First-principles data

1. amorphous In-Ga-Zn oxide (In:Ga:Zn = 1:2:1), 18 Zn atoms, defect-free, quenched sample 3: r2SCAN meta-GGA (remark: not checked against measurements; a learned potential made the glass) site-averaged Zn 1s binding energy shift ΔEB neglecting final-state effects for the 11 atoms with a first coordination shell of 4 O, relative to the overall Zn average 0.00 eV, site-averaged Zn 1s binding energy shift ΔEB neglecting final-state effects for the 6 atoms with a first coordination shell of 5 O, relative to the overall Zn average -0.13 eV